First-principles data

When ordered HgSn₀.₅Ge₀.₅P₂ (space group I4̄) is calculated with r²SCAN, the E_f is 0.00 eV/atom.

We ran r2SCAN+D3(BJ) on LiTlO (space group C2/m) (remark: doubtful) and found that its average electron effective mass is 0.37 m₀.

When C₁₀H₁₀Au₂Cl₂N₂S₂ (space group P1̄) is calculated with rVV10, the volume per atom is 13.3 A^3/atom.

When ZrCoSi (space group Pnma) ((010) biaxial strain, ε = +2.4%) is calculated with optPBE-vdW, the calculated VBM–CBM gap is 0.00 eV.

We ran MACE-MPA-0 (machine-learned potential) on HfRh₄Zn₂Si (space group P4/mmm) and found that its bulk modulus is 212 GPa.

When Mg₄Rh₂CoAu (space group R3̄m) is calculated with SevenNet-0 (machine-learned potential), the lowest zone-center optical phonon frequency (negative if imaginary) is 71.08 cm-1.

We ran HSE06 on Na₃TaF₈ (space group C2/c) (under biaxial strain of +2% in the (100) plane, other dimensions fixed) and found that its calculated direct band gap is 7.114 eV.

We ran r2SCAN+D3(BJ) on TaSe5 (space group Cmcm) and found that its first-shell Se bond distance (max.) is 2.647 Å.